First-principles data

formula & symmetry & theory & remark & heat of formation [eV/atom] \\
\hline
Zr$_{4}$N & Pm$\bar{3}$m & HSE06 & - & -0.77 \\
Hf$_{5}$Hg$_{4}$Al & P4/mmm & PBEsol & - & -0.21 \\
Cu$_{2}$InBS$_{4}$ & I$\bar{4}$ & r2SCAN+D3(BJ) & doubtful: it includes the strain energy of another functional's geometry & -0.58 \\
MgIn$_{2}$Se$_{4}$ & P$\bar{4}$2m & HSE06 & - & -0.88 \\
TlAu$_{2}$Sb & P4/mmm & r2SCAN-L & - & -0.01 \\
Nb$_{2}$Rh$_{2}$InSb & I$\bar{4}$2d & MS0 & - & -0.55 \\
Nb$_{4}$Rh$_{4}$As$_{3}$P & Pm & PBEsol & - & -0.74 \\
CaLa5S8 & I-4 & TM & - & -2.34 \\